Within transition-state theory on RPBE with r²SCAN+rVV10's prefactor, one Mg adatom at the triangular-microfaceted B step of the Ag(111) surface (remark: the same calculation in r2SCAN+rVV10 missed its lab check on barriers; the prefactor is assumed, and may be tenfold off; only a scale, as the barrier is under 3 kT) is found to have a rate constant k(25 °C) per path for descent of the step by the exchange mechanism of 1.6e+11 s⁻¹, a rate constant k(100 °C) per path for descent of the step by the exchange mechanism of 2.7e+11 s⁻¹, a rate constant k(250 °C) per path for descent of the step by the exchange mechanism of 4.8e+11 s⁻¹ and a rate constant k(400 °C) per path for descent of the step by the exchange mechanism of 6.7e+11 s⁻¹.
Within transition-state theory on RPBE, a single Nb atom adsorbed at an A-type, square-microfaceted step of Co(0001) (remark: the same calculation in r2SCAN+rVV10 missed its lab check on barriers; the prefactor is assumed, and may be tenfold off) is found to have a rate constant k(25 °C) per path for descent of the step by the exchange mechanism of 2.1e+09 s⁻¹, a rate constant k(100 °C) per path for descent of the step by the exchange mechanism of 8.8e+09 s⁻¹, a rate constant k(250 °C) per path for descent of the step by the exchange mechanism of 4.5e+10 s⁻¹ and a rate constant k(400 °C) per path for descent of the step by the exchange mechanism of 1.1e+11 s⁻¹.
a single Rh atom adsorbed at an A-type, square-microfaceted step of Pd(111) was studied in transition-state theory on r²SCAN+rVV10 with PBEsol's prefactor (remark: this method missed its lab check on barriers; the adatom is metastable, as it's lower once it enters or rearranges the surface; the slab's magnetism may be an artefact; the prefactor is assumed, and may be tenfold off; only a scale, as the barrier is under 3 kT), where its rate constant k(100 °C) per path for descent of the step by the exchange mechanism equals 1.7e+11 s⁻¹, its rate constant k(250 °C) per path for descent of the step by the exchange mechanism equals 3.5e+11 s⁻¹ and its rate constant k(400 °C) per path for descent of the step by the exchange mechanism equals 5.3e+11 s⁻¹.
one Mg adatom at the triangular-microfaceted B step of the Hf(0001) surface was studied in transition-state theory on RPBE with PBEsol's prefactor (remark: the same calculation in r2SCAN+rVV10 missed its lab check on barriers; the prefactor is assumed, and may be tenfold off), where its rate constant k(25 °C) per path for descent of the step by the exchange mechanism equals 0.00057 s⁻¹, its rate constant k(100 °C) per path for descent of the step by the exchange mechanism equals 0.84 s⁻¹, its rate constant k(250 °C) per path for descent of the step by the exchange mechanism equals 3400 s⁻¹ and its rate constant k(400 °C) per path for descent of the step by the exchange mechanism equals 340000 s⁻¹.
Within transition-state theory on r²SCAN+rVV10, a single Pt atom adsorbed at a close-packed step of Al(100) (remark: this method missed its lab check on barriers; the prefactor is assumed, and may be tenfold off) is found to have a rate constant k(25 °C) per path for descent of the step by the exchange mechanism of 4.5e+06 s⁻¹, a rate constant k(100 °C) per path for descent of the step by the exchange mechanism of 6.8e+07 s⁻¹, a rate constant k(250 °C) per path for descent of the step by the exchange mechanism of 1.5e+09 s⁻¹ and a rate constant k(400 °C) per path for descent of the step by the exchange mechanism of 8.2e+09 s⁻¹.
a single Ti adatom at an A step (with a square microfacet) of Pt(111) was studied in transition-state theory on r²SCAN+rVV10 with PBEsol's prefactor (remark: this method missed its lab check on barriers; the program warned about an electronic state; the slab's magnetism may be an artefact; the prefactor is assumed, and may be tenfold off), where its rate constant k(25 °C) per path for descent of the step by the exchange mechanism equals 5.1e+10 s⁻¹ and its rate constant k(100 °C) per path for descent of the step by the exchange mechanism equals 1.2e+11 s⁻¹.
a single Fe atom adsorbed at an A-type, square-microfaceted step of Rh(111) was studied in transition-state theory on PBEsol (remark: the same calculation in r2SCAN+rVV10 missed its lab check on barriers; the prefactor is assumed, and may be tenfold off), where its rate constant k(25 °C) per path for descent of the step by the exchange mechanism equals 16000 s⁻¹, its rate constant k(100 °C) per path for descent of the step by the exchange mechanism equals 730000 s⁻¹, its rate constant k(250 °C) per path for descent of the step by the exchange mechanism equals 5.7e+07 s⁻¹ and its rate constant k(400 °C) per path for descent of the step by the exchange mechanism equals 6.3e+08 s⁻¹.
a single Mn atom adsorbed at an A-type, square-microfaceted step of Au(111) was studied in transition-state theory on r²SCAN+rVV10 (remark: this method missed its lab check on barriers; the prefactor is assumed, and may be tenfold off; only a scale, as the barrier is under 3 kT), where its rate constant k(25 °C) per path for descent of the step by the exchange mechanism equals 7.8e+11 s⁻¹, its rate constant k(100 °C) per path for descent of the step by the exchange mechanism equals 8.9e+11 s⁻¹, its rate constant k(250 °C) per path for descent of the step by the exchange mechanism equals 1e+12 s⁻¹ and its rate constant k(400 °C) per path for descent of the step by the exchange mechanism equals 1.1e+12 s⁻¹.